| crystal | symmetry | case | method | remark | result |
|---|---|---|---|---|---|
| sapphire (Al2O3) | - | nearest-neighbor O_i–Y_Al pair, charge +2, spin 1, about C1 symmetry, nucleus: O with 3 Al at 1.80 to 1.89 Å and 1 Y at 2.21 Å, 2.16 Å from the atom with the most spin | PBEsol on HSE06 geometries | - | a_iso(¹⁷O) -17.7 MHz; anisotropic ¹⁷O hyperfine coupling constant b (A∥ = a + 2b) -18.3 MHz; eQV_zz/h at the ¹⁷O nucleus 2.76 MHz; integrated spin magnetization in the atom's Voronoi volume 0.227 electrons |
| amorphous In-Ga oxide (In:Ga = 1:2) | - | 15 O atoms (those within 4 Å of the defect) at an O vacancy (charge 0; the missing O was bonded to 2 In and 1 Ga; nearest metals Ga at 1.6 Å, In at 1.7 Å, In at 2.7 Å, In at 2.9 Å and Ga at 3.4 Å) | r2SCAN meta-GGA | not checked against measurements; a learned potential made the glass | mean initial-state ΔEB(O 1s) relative to the same atoms with no defect 0.04 eV |
| vapor-phase ligand metathesis of InCl3 with BBr3 giving InBrCl2 and BBr2Cl | - | - | PW6B95-D3(BJ)//ωB97X-D3(BJ) | not checked against measurements | relative enthalpy ΔH of the singlet TS in step 2 of 2 at 298 K (separated reactants as zero) -36.2 kJ mol⁻¹ |
| amorphous In-Ga-Zn oxide (In:Ga:Zn = 2:1:2) | - | H atom (of a hydroxyl; nearest O at 0.989 and 1.76 Å; its O has Ga at 1.92 Å (which has 4 O), In at 2.15 Å (6 O)) at an O vacancy holding two H (charge +2; as one H on metal and a hydroxyl; the missing O was bonded to 1 In, 1 Ga and 1 Zn; nearest metals Ga at 1.7 Å, In at 2.3 Å, Zn at 2.4 Å, In at 3.3 Å and Zn at 3.4 Å) | HSE06 on r2SCAN geometries | such values missed their lab check, which had only other elements; a learned potential made the glass | quadrupolar coupling C_Q(²H) 0.220 MHz; asymmetry ηQ of the quadrupole coupling tensor 0.09 |
| S-doped 3C-SiC (F-43m) with 3.12% of the C sites substituted (1.5×10²¹ cm⁻³) | - | periodic array of neutral dopants, at the undoped r2SCAN lattice, no spin-orbit coupling | LAK on r2SCAN geometries | not checked against measurements | Fermi-surface spectral weight of the unfolded band 62 %; projection of the band onto S atoms at the Fermi surface 4.3 %; percentage contribution of the replaced atom to the undoped band at the Fermi level 0.9 % |
| V_In near the In0.5Ga0.5As/InP(001) interface, with the In0.5Ga0.5As pseudomorphic | - | 0.8 Å into the InP from interface 1, at a site bonded to 2 As + 2 P | r2SCAN meta-GGA | one site in one model; one charge is only metastable; the same calculation in HSE06 missed its lab check | Et − Ev (-2/-3), In0.5Ga0.5As 0.44 eV |
| amorphous In-Ga-Zn oxide (In:Ga:Zn = 1:3:2) | - | In atom (neighbours O at 2.07, 2.22, 2.24, 2.25, 2.26 and 2.32 Å; nearest metal Ga at 3.10 Å), defect-free, quenched sample 8 | r2SCAN ΔSCF | not checked against measurements; a learned potential made the glass | ΔEB(In 3d) with respect to the pristine-film In average 0.18 eV |
| bare (111)-oriented rhodium surface | - | Cl atom (bonded to Ga) of intact adsorbed GaCl3, coverage 1.01 per nm² | PBEsol ΔSCF on r2SCAN+rVV10 geometries | its lab check passed, but had no case like this; at best metastable, as a reacted form is lower; a charge-transfer final state, so the main line may lie higher | EB(Cl 2p3/2) (EF = 0, calibrated to one experimental line) 197.92 eV |
| gaseous TaF(OH) | - | name: fluoro(hydroxo)tantalum | binary-encounter-Bethe (BEB) theory on G0W0 levels//ωB97X-D3(BJ) | not checked against measurements; a ground state's spin is unsure | peak electron-impact TICS 9.07 Å²; E(σ_max) for electron-impact ionization 76 eV |
| amorphous SiO2 on amorphous InGaZnO4 (model 2) | - | O atom (bonded to 2 Si at 1.61 to 1.62 Å with an angle of 138°; 3.1 Å from the defect's centre; 2.3 Å into the amorphous SiO2 from the interface) at an O vacancy with added F (charge +1; 0.5 Å into the amorphous SiO2 from the interface) in a stack | r2SCAN ΔSCF on HSE06 geometries | atoms' shifts narrowly missed their lab check; one small model of the interface; includes a wider rearrangement of the stack | defect-induced shift in the O 1s binding energy of the same atom -0.42 eV |
| InN (P63mc) with Se on 1.39% of the N sites (4.5×10²⁰ cm⁻³) | - | periodic array of neutral dopants, at the undoped r2SCAN lattice, no spin-orbit coupling | LAK on r2SCAN geometries | not checked against measurements | cell volume times rms matrix element of the dopant potential between conduction states separated by 0.37 Å⁻¹ and lying 0.90 eV from the band edge 33 eV Å³ |
| the gas-phase abstraction Rh(Me-amd)(CO)2 + CH3 → Rh(CH3NC(CH2)NCH3)(CO)2 + CH4 | - | Me-amd: N,N'-dimethylacetamidinate | PW6B95-D3(BJ)//ωB97X-D3(BJ) | the same calculation in ωB97M-V missed its lab check on activation energies | activation enthalpy at 298 K relative to the separated reactants on the doublet surface 29.9 kJ mol⁻¹ |
| H* on Ir(111) with 5.8 pre-adsorbed N* per nm² | - | 1.03 nm² cell | optB88-vdW//rev-vdW-DF2 | the same calculation in rev-vdW-DF2 missed its lab check on clean surfaces | formation energy w.r.t. H2 gas -0.41 eV; coverage-induced change in adsorption energy from the clean surface (positive if weaker) 0.06 eV |
| F/Si(110) at a coverage of one F on every top-layer Si atom | - | etch step (*Si)(*SiF)SiF2 + H2O(g) → (*Si)SiF2(OH) + *SiHF (H2O breaking the Si-Si chain bond; once the site has reacted with 1 F2), 1.25 nm² cell | HSE06-D3(BJ)//r2SCAN+rVV10 | r2SCAN+rVV10 missed its lab check on barriers | activation energy from the adsorbed state 1.67 eV; relative TS energy (separated reactants = 0) 1.25 eV; reverse barrier 1.94 eV |
| a single Bi adatom at an A step (with a square microfacet) of Pt(111) | - | - | r2SCAN+rVV10 | this method missed its lab check on barriers; the slab's magnetism may be an artefact | terrace hopping barrier, upper terrace 0.244 eV; ledge diffusion barrier, hopping at the foot of the step 0.528 eV; activation energy for hopping down over the step edge, starting at the upper edge 0.564 eV; Ehrlich–Schwoebel barrier for hopping (step-descent saddle energy minus terrace saddle energy) 0.239 eV; activation energy for step descent via the exchange mechanism, starting at the upper edge 0.610 eV; EES (exchange), descent saddle relative to terrace saddle 0.285 eV |
| gas-phase abstraction Ir(Me-amd)(CO)2 + O → Ir(CH3NC(CH2)NCH3)(CO)2 + OH | - | Me-amd: N,N'-dimethylacetamidinate | PBE0-D3(BJ)//ωB97X-D3(BJ) | the same calculation in ωB97M-V missed its lab check on transition metals' reaction enthalpies | enthalpy of reaction at 298 K -37.6 kJ mol⁻¹ |
| the reaction Al(dmap)Cl2* → AlCl2* + dmap* on Al-terminated NiAl(100) | - | dmap: 1-dimethylamino-2-propoxide | RPBE//rev-vdW-DF2 | this method puts whole depositions too far uphill | energy of reaction with all species adsorbed separately 0.05 eV |
| Zr atom dissolved interstitially in amorphous MoN | - | relaxed from the largest voids, mean over sites | PBEsol on r2SCAN geometries | the same calculation in r2SCAN missed its lab check; a learned potential made the glass; a lower path may be missing; the glass settled further at some sites; some hops don't start from their lowest state; single hops understate the barrier to diffusion | single-hop diffusion barrier, easiest hop 1.92 eV; solution energy at the saddle point of the lowest-barrier hop, relative to bulk Zr -0.81 eV |
| rhombohedral Ga1 In1 O4 Zn1 | No. 160 | point defect W_In, ordered model, charge +3, no free-carrier scattering, 1e20 defects/cm³ | HSE06 (partly with r2SCAN force constants) + T-matrix and Boltzmann transport | the same calculation in r2SCAN missed its lab check on dopants that give free carriers; the defect's scattering is probably a little low; the change in the bonds probably reaches beyond the atoms calculated; the real, disordered material conducts heat much less well | κL ∥ c at room temperature 11.9 W m-1 K-1 |
| dissociation of adsorbed MoCl5 into adsorbed MoCl4 and Cl on Cl-precovered Mo(321) (7.2 Cl atoms per nm²) | - | 1.11 nm² cell | r2SCAN+rVV10//rev-vdW-DF2 | the same calculation in rev-vdW-DF2 missed its lab check on clean surfaces' barriers; the barrier may be too high, as the path starts above the reactants' lowest state; the layer rearranges into a higher form than its reference, and a lower one may exist; no saddle was found on the path; the clean surface's value is doubtful | ΔE_max of the proposed path (covered − clean surface, gas-phase reference) 4.64 eV |
| (101) surface of α-cristobalite SiO2 with 4.9 chlorine atoms per square nanometer | - | etch step (*O)2SiCl2 + Cl2(g) → (*O)SiCl3 + *OCl (Cl2 breaking the Si-O back bond; once the site has reacted with 1 HCl), 1.63 nm² cell | transition-state theory on HSE06-D3(BJ)//r2SCAN+rVV10 | r2SCAN+rVV10 missed its lab check on barriers; a lower path may exist | decadic logarithm of the barrier-crossing frequency per vacant site in s⁻¹ from the gas at 1 Torr and 25 °C -42.9; decadic logarithm of the barrier-crossing frequency per vacant site in s⁻¹ from the gas at 1 Torr and 250 °C -23.7; decadic logarithm of the barrier-crossing frequency per vacant site in s⁻¹ from the gas at 1 Torr and 600 °C -13.3; decadic logarithm of the barrier-crossing rate constant in s⁻¹ from the adsorbed state at 25 °C -37.5; decadic logarithm of the barrier-crossing rate constant in s⁻¹ from the adsorbed state at 250 °C -16.5; decadic logarithm of the barrier-crossing rate constant in s⁻¹ from the adsorbed state at 600 °C -5.4 |
| hafnon (HfSiO4) | - | point defect Y_Hf, charge 0, spin 1/2, about C1 symmetry, nucleus: Si with 4 O at 1.61 to 1.66 Å, 2.91 Å from the atom with the most spin | PBEsol on HSE06 geometries | the defect's images may have set the spin's place | integrated spin magnetization in the atom's Voronoi volume -0.002 electrons |
| Zr(NH2)F3···NH3 precursor complex on the gas-phase protolysis pathway to Zr(NH2)2F2 + HF | - | singlet | PBE0-D3(BJ)//ωB97X-D3(BJ) | not checked against measurements | relative enthalpy at 298 K (vs. separated reactants) -79.4 kJ mol⁻¹ |
| monoclinic Al7 B1 N8 | No. 8 | point defect Au_B, an ordered alloy | r2SCAN with HSE06 band edges | spin-orbit coupling matters here, and is left out; less sure for a partly filled d or f shell; a lower state may be missing; the host's gap may be too narrow | (+/0) donor level above the valence band 1.02 eV; (+/0) donor level below the conduction band 4.06 eV; (0/-) acceptor level above the valence band 1.73 eV; (0/-) acceptor level below the conduction band 3.36 eV |
| cubic Al3 Ga1 P4 | No. 215 | point defect Mn_i, an ordered alloy | r2SCAN meta-GGA | a lower state may be missing | unpaired-electron count n_unp at a net charge of +2 5; unpaired-electron count n_unp at a net charge of +1 4; unpaired-electron count n_unp at a net charge of 0 3; μ_Mn in the PAW sphere at defect charge state q = +2 3.97 μ_B; μ_Mn in the PAW sphere at defect charge state q = +1 3.56 μ_B; μ_Mn in the PAW sphere at defect charge state q = 0 3.18 μ_B |
| shorted capacitor of polar (Pca21) Hf0.5Zr0.5O2 (001) on Ti-ended TiN(111) and under Ir(111) | - | 8 cation planes thick, ordered alloy, rock-salt TiN and fcc Ir strained to fit the film, abrupt single-domain model, polarization counted from cubic fluorite, polarized away from the top interface | r2SCAN+rVV10 | not checked against measurements; the film became distorted at an interface | mean out-of-plane polar cation–anion off-centring in the bulk material 0.29 Å |
| NH adsorbate on the CoAl(110) slab with mixed Al–Co termination and a pre-existing Al adlayer of 14.3 atoms/nm² | - | 0.91 nm² cell | optB88-vdW//rev-vdW-DF2 | the same calculation in rev-vdW-DF2 missed its lab check on clean surfaces | formation energy referenced to gas-phase NH3 and H2 -1.46 eV; coverage-induced change in adsorption energy from the clean surface (positive if weaker) -0.91 eV |
| Hf1 O4 Zr1 | No. 7 | point defect Fe_Hf, net spin 4 μB at charge +2 and 5 μB at charge +1, in a metastable form at charge +2 | HISS | the same atoms are lower as another defect; may be a broken-symmetry spin state; the spin is unsure; such values missed their lab check | vertical photoluminescence energy for electron capture at charge +2 4.21 eV |
| bare TiN(100) | - | reaction Si(OEt)4 → Si(OEt)3* + OEt* (dissociative adsorption), 1.16 nm² cell | r2SCAN+rVV10 | not checked against measurements | precursor-state adsorption energy before reaction (negative = bound) -2.72 eV; reaction energy with the separated reactants as the zero of energy, to the product -2.03 eV |
| baddeleyite (ZrO2) | - | nearest-neighbor Vac_O–Al_Zr pair, charge 0, spin 1/2, on the O site with 3 Zr at a mean 2.09 Å, about C1 symmetry, nucleus: Zr with 7 O at 2.07 to 2.29 Å, 3.4 Å from the atom with the most spin | DD-PBE0 on HSE06 geometries | not checked against measurements | ⁹¹Zr nuclear quadrupole coupling constant (NQCC) -26.7 MHz |
| zinc-blende GaP | No. 216 | nearest-neighbor Vac_P–Mg_Ga pair, charge -1, spin 1/2, about Cs symmetry | HSE06 hybrid DFT | - | sum of Ga atomic spin populations 0.62 electrons; sum of Mg atomic spin populations 0.05 electrons; sum of P atomic spin populations 0.33 electrons |
| SiClI2(a) → SiClI(a) + I(a) step on the C49-TiSi2(021) slab terminated by Si (bulk cell with a < c < b) | - | - | harmonic transition-state theory on r2SCAN+rVV10//rev-vdW-DF2 | the same calculation in rev-vdW-DF2 missed its lab check on barriers; the surface itself rearranges; an adsorbate has partly split; further bonds break past the saddle | log10 k_fwd (s⁻¹) at 200 °C 11.1; log10 k_fwd (s⁻¹) at 300 °C 11.3; log10 k_fwd (s⁻¹) at 400 °C 11.5 |